Computed values

1. monoclinic BaCa2Ag2 (space group P21/m, #11): r²SCAN color coordinate L* 82, color coordinate a* 0.00, CIELAB yellow-blue coordinate b* 10, C* 10